Computed values

Co3Fe (space group P4/mmm, no. 123), (101) surface plane; r2SCAN meta-GGA; surface energy: 2.76 J m⁻²
Sn4FeLa2 (space group Amm2, no. 38); r2SCAN meta-GGA; volume: 27.1 Å³ per atom
AlCo8Si4 (space group R-3m, no. 166); r2SCAN meta-GGA; maximum local moment m_max: 1.92 μ_B; magnetization: 0.74 T; modulus of the electron spin polarization P(EF): 40 %; ferromagnetic stabilization energy relative to the lowest competing magnetic order: 40 meV per magnetic atom
CaF2 (space group P4/mmm, no. 123); an optimally tuned hybrid (PBE-based); min. direct gap minus Eg (optimally tuned hybrid DFT): 0.59 eV; tuned amount of Fock exchange in the short range: 44.7 %; Wannier function spread (tuning orbital): 0.58 Å²
Mn4CsNCl6 (space group F-43m, no. 216); r2SCAN+U+rVV10; crystallographic density Dx: 3.28 g/cm3; energy above the convex hull of competing phases: 58 meV atom⁻¹
Sr3WTe5 (space group I-4); r2SCAN meta-GGA; volume: 38.1 Å³ per atom
TiNi2SiO6 (space group Pna21, no. 33); r2SCAN+U; crystallographic density Dx: 4.72 g/cm3; energy above the convex hull of competing phases: 10 meV atom⁻¹
GaCoB (space group C2/m, no. 12); r2SCAN meta-GGA; maximum local moment m_max: 0.64 μ_B; magnetization: 0.00 T; modulus of the electron spin polarization P(EF): 0.00 %
Be3Fe (space group Pmmn, no. 59); r2SCAN meta-GGA; formation energy per atom: -0.08 eV atom⁻¹
Ti3BO (space group Pnma, no. 62), (021) surface plane; GGA-PBEsol; surface energy: 2.54 J m⁻²
Ti2Ga2N (space group R-3m); r2SCAN meta-GGA; magnetic moment: 0.00 Bohr magnetons per atom
Co6Mn3Ge2P (space group P-3m1, no. 164), double counting: fixed, kelvin: 600; r2SCAN+DMFT at 600 K with a fixed double counting; spectral weight on magnetic ions normalised to the total at the poorer edge of the DMFT energy gap, assigned 0 if there is no gap or a broad band sets it: 0.00 %
NbNi2As3 (space group C2/m); r2SCAN+rVV10; magnetic moment: 0.00 Bohr magnetons per atom
Sn2MgY3 (space group P-3m1, no. 164); r2SCAN meta-GGA; crystallographic density Dx: 5.51 g/cm3; energy above the convex hull of competing phases: 166 meV atom⁻¹; atomization energy per atom: 4.01 eV atom⁻¹; DOS at the Fermi level: 0.51 per eV per atom
MgAlPO4F2 (space group Pna21, no. 33); r2SCAN meta-GGA; volume: 9.8 Å³ per atom
TaW2N5 (space group I4mm); r2SCAN meta-GGA; volume: 11.4 Å³ per atom
ReV (space group Pm-3m, no. 221); r2SCAN meta-GGA; formation energy per atom: -0.44 eV atom⁻¹
TcW4 (space group I4/m, no. 87); r2SCAN meta-GGA; volume: 15.6 Å³ per atom
HfMoMn4Al2 (space group P4/mmm); r2SCAN meta-GGA; bulk modulus B: 98 GPa
Li2Ti3VN6 (space group C2/m), (10-1) surface; GGA-PBEsol; E_vac − EF: 3.83 eV
Rh2Y3Sb3 (space group R-3m, no. 166); r2SCAN meta-GGA; formation energy per atom: -1.08 eV atom⁻¹
TiAlN2 (space group R-3m, no. 166); r2SCAN meta-GGA; crystallographic density Dx: 4.79 g/cm3; energy above the convex hull of competing phases: 216 meV atom⁻¹; atomization energy per atom: 6.03 eV atom⁻¹; DOS at the Fermi level: 0.32 per eV per atom
CdNa4OF4 (space group I4/mmm, no. 139); r2SCAN meta-GGA; crystallographic density Dx: 3.99 g/cm3; energy above the convex hull of competing phases: 31 meV atom⁻¹; atomization energy per atom: 3.75 eV atom⁻¹
ZnCr2N (space group P63/mmc, no. 194); r2SCAN meta-GGA; maximum local moment m_max: 2.21 μ_B; magnetization: 0.00 T; modulus of the electron spin polarization P(EF): 0.00 %; ferromagnetic stabilization energy relative to the lowest competing magnetic order: -240 meV per magnetic atom
WCrN2 (space group P-3m1, no. 164); r2SCAN meta-GGA; magnetic moment: 0.00 Bohr magnetons per atom
B6C12N7 (space group R-3c, no. 167); r2SCAN+rVV10; formation energy per atom: -0.64 eV atom⁻¹
CuV (space group P4/nmm, no. 129); r2SCAN meta-GGA; maximum local moment m_max: 0.83 μ_B; magnetization: 0.00 T; modulus of the electron spin polarization P(EF): 0.00 %; ferromagnetic stabilization energy relative to the lowest competing magnetic order: -9 meV per magnetic atom
Ga5Ge2Bi (space group Pm, no. 6); r2SCAN meta-GGA; formation energy per atom: 0.11 eV atom⁻¹
Co2LiGe (space group Fm-3m, no. 225); r2SCAN meta-GGA; bulk modulus B: 131 GPa
ZrScCoO5 (space group P-1, no. 2); r2SCAN+U; crystallographic density Dx: 5.34 g/cm3; energy above the convex hull of competing phases: 24 meV atom⁻¹
ScMo2N3 (space group P3m1); r2SCAN meta-GGA; formation energy per atom: -1.05 eV atom⁻¹
W4CaO12 (space group Im-3m, no. 229); r2SCAN meta-GGA; crystallographic density Dx: 7.16 g/cm3; atomization energy per atom: 6.48 eV atom⁻¹; DOS at the Fermi level: 0.16 per eV per atom